Computed values

Compound, Space group, System, Method, γ_surf [J m⁻²]
CsRbPdSe2, Imm2, "(010)-oriented surface, 7.6 Å film", HSE06, 0.3